crystal & theory & remark & ΔE_ads from the free atom (negative = exothermic) [eV] \\
\hline
single Fe adatom on a MoSe₂ monolayer & DFT-PBEsol & the same calculation in r2SCAN+rVV10 missed its lab check on metal adatoms & -2.404 \\